Ba3SrS4 (Cmmm) (at 600 K) was studied in r2SCAN+rVV10, where its lattice thermal conductivity within one 100 nm grain (a) equals 1.6 W/(m K), its lattice thermal conductivity within one 100 nm grain (b) equals 1.5 W/(m K) and its lattice thermal conductivity within one 100 nm grain (c) equals 1.7 W/(m K).
Within r2SCAN+rVV10, Ba<sub>5</sub>Sb<sub>4</sub> (Cmce, no. 64) (at 300 K) is found to have a lattice thermal conductivity within one 100 nm grain (a) of 0.71 W/(m K), a lattice thermal conductivity within one 100 nm grain (b) of 0.74 W/(m K) and a lattice thermal conductivity within one 100 nm grain (c) of 0.82 W/(m K).
Within DFT-r2SCAN, Sr3Ga2P4 (C2/c) (at 300 K) is found to have a lattice thermal conductivity within one 100 nm grain (a) of 1.5 W/(m K), a lattice thermal conductivity within one 100 nm grain (b) of 1.6 W/(m K) and a lattice thermal conductivity within one 100 nm grain (c) of 1.5 W/(m K).
Within DFT-r2SCAN, BaZnOS (Cmcm, no. 63) (at 300 K) is found to have a lattice thermal conductivity within one 100 nm grain (a) of 2.4 W/(m K), a lattice thermal conductivity within one 100 nm grain (b) of 1.5 W/(m K) and a lattice thermal conductivity within one 100 nm grain (c) of 3.1 W/(m K).
Ba<sub>3</sub>Al<sub>2</sub>S<sub>6</sub> (C2/c, no. 15) (at 300 K) was studied in r2SCAN+rVV10, where its lattice thermal conductivity within one 100 nm grain (a) equals 1.0 W/(m K), its lattice thermal conductivity within one 100 nm grain (b) equals 0.61 W/(m K) and its lattice thermal conductivity within one 100 nm grain (c) equals 0.85 W/(m K).
Within DFT-r2SCAN, Pr<sub>3</sub>Si<sub>2</sub>S<sub>8</sub>I (C2/c, no. 15) (at 300 K) is found to have a lattice thermal conductivity within one 100 nm grain (a) of 0.77 W/(m K), a lattice thermal conductivity within one 100 nm grain (b) of 0.85 W/(m K) and a lattice thermal conductivity within one 100 nm grain (c) of 0.94 W/(m K).
Ni<sub>7</sub>PtSi<sub>8</sub> (P-1, no. 2) (at 300 K) was studied in DFT-r2SCAN (remark: metallic, and in good metals electrons carry most of the heat; the lattice part leaves out scattering by electrons, so may be too high), where its lattice thermal conductivity within one 100 nm grain (a) equals 3.2 W/(m K), its lattice thermal conductivity within one 100 nm grain (b) equals 3.2 W/(m K) and its lattice thermal conductivity within one 100 nm grain (c) equals 3.0 W/(m K).
Ba<sub>3</sub>NbP<sub>3</sub>O (Pnma, no. 62) (at 300 K) was studied in r2SCAN+rVV10, where its lattice thermal conductivity within one 100 nm grain (a) equals 1.8 W/(m K), its lattice thermal conductivity within one 100 nm grain (b) equals 1.8 W/(m K) and its lattice thermal conductivity within one 100 nm grain (c) equals 0.91 W/(m K).